- Ti5AlSn2 (I4/mcm), (100) slab, d_slab = 10.5 Å: DFT (PBEsol) N(E) within ~0.2 eV of EF 1.394 states/eV per atom
- Ta3WC3 (R3m), (11-20) slab, d_slab = 6.1 Å: r2SCAN+SOC N(E) within ~0.2 eV of EF 0.590 states/eV per atom
- CeOBiS2 (P4/nmm): hybrid DFT (HSE06) N(E) within ~0.2 eV of EF 0.315 states/eV per atom, spin polarisation of the electronic states near the Fermi level 61.20 %, max. atomic spin moment ms 0.815 μB
- Y6PdCu5 (Cmmm), (010) slab, d_slab = 21.8 Å: BEEF-vdW N(E) within ~0.2 eV of EF 0.764 states/eV per atom